{"compound": "Ra7H12Cl2", "space_group": "P-6", "method": "r2SCAN", "formation energy [eV per atom]": -0.90}
{"compound": "InO4V-V", "method": "r²SCAN+rVV10", "formation energy [eV per atom]": -2.28}
{"compound": "monoclinic CaCrMnO4", "space_group": "Pc", "method": "r²SCAN+U", "formation energy [eV per atom]": -2.56}
{"compound": "tetragonal AsBaFZn", "space_group": "P4/nmm", "method": "r²SCAN+rVV10", "formation energy [eV per atom]": -2.14}
{"compound": "Ti23S25", "space_group": "Pm", "method": "r2SCAN", "formation energy [eV per atom]": -1.61}
{"compound": "monoclinic BCLa2", "space_group": "C2/m", "method": "r2SCAN", "formation energy [eV per atom]": -0.40}
{"compound": "monoclinic Fe2Ru8Si3Sn2Ti5", "space_group": "C2/m", "method": "r²SCAN+rVV10", "formation energy [eV per atom]": -0.72}
{"compound": "PdZrTe2", "space_group": "R-3m", "method": "r2SCAN", "formation energy [eV per atom]": -0.53}
{"compound": "Li2CdSnSe4", "space_group": "I-42m", "method": "r²SCAN+rVV10", "formation energy [eV per atom]": -0.91}
{"compound": "monoclinic GaLiN4Sr2Zn2", "space_group": "P21", "method": "r2SCAN", "formation energy [eV per atom]": -0.57}
{"compound": "rhombohedral Ba2LiMg4Mo2O24P4Tl", "space_group": "R3", "method": "r²SCAN+rVV10", "formation energy [eV per atom]": -2.63}
{"compound": "tetragonal Ce16Cu2O40Zr3", "space_group": "P-4", "method": "r2SCAN", "formation energy [eV per atom]": -3.48}
{"compound": "tetragonal Ba2CdF2S2", "space_group": "P42/nmc", "method": "r2SCAN", "formation energy [eV per atom]": -2.71}
{"compound": "rhombohedral I12NaPtSc6", "space_group": "R-3", "method": "r²SCAN+rVV10", "formation energy [eV per atom]": -1.37}
{"compound": "triclinic Er8Mo7O24W", "space_group": "P1", "method": "r²SCAN+U", "formation energy [eV per atom]": -2.98}
{"compound": "B3 MgSe", "method": "HSEsol", "formation energy [eV per atom]": -1.41, "observed": "MgSe (NaCl type (B1), Fm-3m): formation enthalpy -272 kJ/mol (298 K)"}
{"compound": "tetragonal Al7Co8", "space_group": "I4/mmm", "method": "r2SCAN", "formation energy [eV per atom]": -0.48}
{"compound": "tetragonal Lu2MgPd2", "space_group": "P4/mbm", "method": "r2SCAN", "formation energy [eV per atom]": -0.78}
{"compound": "rhombohedral CoNiSi4", "space_group": "R-3m", "method": "r2SCAN", "formation energy [eV per atom]": -0.42}
{"compound": "triclinic CuNa2O8S2", "space_group": "P-1", "method": "r²SCAN+U+rVV10", "formation energy [eV per atom]": -1.72}
{"compound": "orthorhombic La2Se3", "space_group": "Pnma", "method": "r²SCAN+rVV10", "formation energy [eV per atom]": -2.36, "observed": "La2Se3 (I-43d): formation enthalpy -933.5 kJ/mol, or -1.935 eV/atom"}
{"compound": "hexagonal CdKP", "space_group": "P63/mmc", "method": "r2SCAN", "formation energy [eV per atom]": -0.48}
{"compound": "Lu6Hf3N10", "space_group": "C2/m", "method": "r2SCAN", "formation energy [eV per atom]": -1.96}
{"compound": "rhombohedral Ga3IrRu3Zn", "space_group": "R-3m", "method": "r2SCAN", "formation energy [eV per atom]": -0.29}
{"compound": "rhombohedral O12P3TiV", "space_group": "R-3", "method": "r²SCAN+U+rVV10", "formation energy [eV per atom]": -2.56}
{"compound": "tetragonal HfO6Zr2", "space_group": "P42/nmc", "method": "r2SCAN", "formation energy [eV per atom]": -3.73}
{"compound": "TiTa2B6", "space_group": "R-3m", "method": "r2SCAN", "formation energy [eV per atom]": -0.85}
{"compound": "monoclinic CuP15", "space_group": "P21/c", "method": "r2SCAN", "formation energy [eV per atom]": -0.05}
{"compound": "trigonal Be11GeSe12", "space_group": "P-31m", "method": "r2SCAN", "formation energy [eV per atom]": -0.39}
{"compound": "triclinic Ni9O14", "space_group": "P-1", "method": "r²SCAN+U", "formation energy [eV per atom]": -0.90}
{"compound": "triclinic Ge17Mg14N32", "space_group": "P1", "method": "r2SCAN", "formation energy [eV per atom]": -0.63}
{"compound": "cubic CuLiTe", "space_group": "F-43m", "method": "r²SCAN+rVV10", "formation energy [eV per atom]": -0.54}